Simulation summary

- BaMg<sub>2</sub>PbH<sub>2</sub> (barium magnesium lead hydride) [P-3m1]: r²SCAN ΔH<sub>f</sub> -0.43 eV atom⁻¹
- SrPb2S3 [P-3m1]: r²SCAN mean atomic volume 27.1 A^3/atom
- K<sub>2</sub>Ga<sub>2</sub>Sb<sub>2</sub>O<sub>7</sub> [P-3m1]: HSE calculated band gap 4.35 eV
- Li<sub>4</sub>Ba<sub>3</sub>Si<sub>2</sub>N<sub>6</sub> [C2/m]: r²SCAN mean atomic volume 13.4 A^3/atom
- intermetallic TiTa<sub>2</sub>Mo [Fm-3m]: r2SCAN+rVV10 crystal density 12.44 g cm⁻³, cohesive energy 6.94 eV atom⁻¹, DOS at E<sub>F</sub> 1.083 per eV per atom
- H<sub>2</sub>SeO<sub>4</sub> [P-4]: r2SCAN+rVV10 total magnetic moment per atom 0.00 Bohr magnetons per atom
- BaAg<sub>2</sub>SnS<sub>4</sub> (barium silver tin sulfide) [I222]: r²SCAN ΔH<sub>f</sub> -0.93 eV atom⁻¹
- ScGeH [I4<sub>1</sub>/amd]: r²SCAN ΔH<sub>f</sub> -0.63 eV atom⁻¹